Simulation summary

Calculations on one Cu atom on free-standing pristine graphene with HSE06+rVV10 on r2SCAN+rVV10 geometries (remark: not checked against measurements) yield a permeation barrier across the sheet, referenced to the landing site of 9.47 eV.